Simulation summary

Compound & Method & Remark & Unrelaxed work of adhesion [J/m^2] & Monolayer–substrate separation [Å] & WF of the contact [eV] & Vacuum level change (sheet-covered minus bare surface) [eV] \\
\hline
monolayer GaTe on NiSi2(111) & r2SCAN+rVV10 & - & 0.295 & 3.289 & 4.787 & -0.343 \\
ML HfSe$_{2}$ supported on PdTe$_{2}$ & r2SCAN+rVV10 & - & 0.264 & 3.425 & 4.790 & 0.248 \\
ML α-In$_{2}$Se$_{3}$ (octahedral In down) supported on Ti(0001) & r2SCAN+rVV10 & the sheet didn't stay whole & 6.187 & 1.863 & 4.581 & 0.199 \\
ML MoSe$_{2}$ supported on Rh(100) & r2SCAN+rVV10 & - & 1.495 & 2.302 & 5.195 & -0.553 \\